Simulation summary

Compound & Symmetry & System & Method & Calculated E_g [eV] \\
\hline
orthorhombic H4PtSr & #71 & - & r²SCAN-L & 2.0 \\
rhombohedral F12MnSnTl4 & #166 & under an applied pressure of 8 GPa & DFT-LDA & 1.4 \\
tetragonal NbPdTa & #129 & -4.5% equibiaxial strain in (001), other strain components zero & DFT-LDA & 0.0 \\
Ta2Al2O2BrCl7 & P1 & on the lattice of Ta2Ga2O2BrCl7 & hybrid DFT (HSE06) & 0.0 \\